Computed values

- orthorhombic HgGe2SnS4 (space group Cmmm, #65): r2SCAN length of lattice vector a 7.778 Å, lattice parameter b 11.13 Å, c-axis length 3.932 Å, theoretical density 5.782 g/cm3, mean distance to the closest neighbouring atom 2.763 Å
- pyrite-type silica (space group Pa-3, #205): HSE06 length of lattice vector a 4.429 Å, theoretical density 4.592 g/cm3, mean distance to the closest neighbouring atom 1.810 Å, shortest Si nearest-neighbor distance 1.810 Å [experiment: SiO2 (phase not stated): density 2.65 g/cm³ (crystalline)]
- monoclinic Mo3Ti4 (space group C2/m, #12), +1.5% isotropic strain within the (100) plane: r2SCAN average volume per atom 16.3 Å3/atom
- trigonal GaFeRbF6 (space group P312, #149), shear strain of +2.4% between the [0001] and [1-100] directions: LDA+U highest spin moment of any atom 3.783 μ_B
- UWB4 (space group Cmmm), +3% biaxial strain in the (001) plane: PBEsol average volume per atom 10.5 Å3/atom
- La2PdPtAu2Al4 (space group Amm2): PET-OMat-S (machine-learned potential) formation energy per atom -0.88 eV atom⁻¹
- Sn5CdO6, two-dimensional structure, +0.8% in-plane biaxial strain: WC computed band gap 1.61 eV
- Ir3Pd2Cu (space group P-3m1), at 3 GPa: mBEEF DOS near EF (about ±0.2 eV) 1.177 states/eV per atom
- Pb2Hg2SeTe3 (space group R-3m): PBEsol DOS near EF (about ±0.2 eV) 0.241 states/eV per atom
- orthorhombic Zn3CdS2Se2 (space group Pmm2, #25): Stillinger-Weber (force field) wavenumber of the lowest-lying optical phonon at the Brillouin zone centre (negative if imaginary) 63.39 1/cm
- orthorhombic Ni4VHfSi4 (space group Cmmm, #65), at the lattice parameters of HfZrNi4Si4: PBEsol DOS near EF (about ±0.2 eV) 0.647 states/eV per atom, spin polarisation in the vicinity of the Fermi level -3.17 %, highest spin moment of any atom 1.111 μ_B
- tetragonal SnSc5Te4 (space group I4/m, #87): PET-OMat-S (machine-learned potential) bulk modulus B 60 GPa
- monoclinic C13H6Cl2N3O2 (space group P21/c, #14), -4.5% isotropic strain within the (001) plane: N12-SX computed band gap 1.23 eV
- trigonal Sn4NbS8Se2 (space group P3m1, #156), shear strain of +1.5% between the [11-20] and [0001] directions: HSE06 computed band gap 0.00 eV
- SrCaPd2Ga4Si2 (space group C2): r2SCAN average volume per atom 18.8 Å3/atom
- wurtzite manganese(II) sulfide: HSE06 (remark: not the ground state) total magnetic moment per atom 2.50 μB per atom